| crystal | space group | theory | result |
|---|---|---|---|
| NdSeF | P4/nmm | r2SCAN meta-GGA | bulk modulus 95 GPa |
| Ag2SiTe3 | Cmc21 | r2SCAN+rVV10 | occupation n_4d per Ag atom 9.9; Ag 4d-band center vs. VBM (occupied states) -4.03 eV; occupation n_3p per Si atom 2.5; occupation n_5s per Te atom 1.8; Te 5s-band center vs. VBM (occupied states) -11.47 eV; occupation n_5p per Te atom 4.5 |